{"formula": "(0 0 1) ZnSr surface", "sg": "Pnma", "case": "film thickness 12.4 Å", "xc": "PET-MAD-S 1.6 (machine-learned potential)", "surface formation energy [J m-2]": 0.55}
{"formula": "(1 1 0) PdIr4Sc5 surface", "sg": "P4/mmm", "case": "film thickness 8.9 Å", "xc": "r2SCAN meta-GGA", "remark": "doubtful", "DOS near EF (about ±0.2 eV) [states/eV per atom]": 0.586}
{"formula": "Ti6C5", "sg": "C2/m", "case": "(110) surface, 4.4 Å film", "xc": "HSE06 hybrid DFT", "WF [eV]": 2.58}
{"formula": "pyrochlore lanthanum stannate", "case": "rhodium atom occupying a tin lattice site (RhSn), 1-in-8 replacement", "xc": "HSE06 hybrid DFT", "lattice constant a [Å]": 10.67, "average bond length at the dopant site (6 nearest neighbors) [Å]": 2.019, "relative change in volume per atom [%]": -0.897}
{"formula": "(0 1 0) CdMg2Se3 surface", "sg": "Cc", "case": "film thickness 6.3 Å", "xc": "DFT-LDA", "ionization potential (IP) [eV]": 6.10}
{"formula": "In4Ga3P2As5", "sg": "R3m", "case": "neutral As vacancy (site 1 of 5), 42-atom cell, from the pure elements", "xc": "HSE06 hybrid DFT", "remark": "doubtful: it includes the strain energy of another functional's geometry", "E_form [eV]": 2.74}
{"formula": "Pd4ZrMg3", "sg": "P4/mmm", "case": "neutral zirconium-on-palladium antisite defect (ZrPd) (8-fold site), simulation box of 32 atoms", "xc": "mBEEF", "DOS near EF (about ±0.4 eV) [states/eV per atom]": 0.524}
{"formula": "Ti2C", "sg": "P-62m", "xc": "r2SCAN meta-GGA", "formation enthalpy [eV atom⁻¹]": -0.48}
{"formula": "Pt5Rh7", "sg": "C2/m", "case": "iron atom occupying a rhodium lattice site (FeRh) (next to 5 Pt and 7 Rh), 1-in-21 replacement", "xc": "HSE06 hybrid DFT", "remark": "doubtful", "substitution energy [eV]": -3.54}
{"formula": "(0001) PtRh3Ir3 surface", "sg": "R-3", "case": "film thickness 8.8 Å", "xc": "HSE06 hybrid DFT", "remark": "doubtful: it includes the strain energy of another functional's geometry", "surface formation energy [J m-2]": 2.31}
{"formula": "Co12Zr2Si7", "sg": "P-6", "xc": "PBEsol+DMFT", "largest persistent d-electron local moment in the paramagnet [μ_B]": 0.231, "instantaneous d-shell moment (maximum over sites) [μ_B]": 1.447}
{"formula": "Cs3KV4N8", "sg": "P-4m2", "xc": "r2SCAN meta-GGA", "energy of mixing ΔE_mix (reference states: CsVN2 and KVN2, both in space group Fd-3m) [meV/atom]": -2.186}